DFT results

When a surface Ru atom (bonded to H and 9 Ru, and to C of the adsorbate; 0.1 Å above the adsorbate-free surface's top heavy atom) beside the adsorbed product of the step RuCp2 → C10H9Ru* + H* (RuCp2 dissociates at a C-H bond of a ring) on bare Ru(0001) (coverage 0.99 per nm²) is calculated with r2SCAN on r2SCAN+rVV10 geometries (remark: the product may have lower forms), the ground-state Bader charge of Ru is 0.17 e and the q_Bader(Ru) with the core hole (hole charge included) is -0.15 e.